First-principles data

Compound	Symmetry	Theory	Remark	Alloy formation enthalpy from the F-43m parent compounds TiPtSn and TiPtSi [meV/atom]
Pt4Si3SnTi4	#215	LAK	doubtful: it includes the strain energy of another functional's geometry	28.15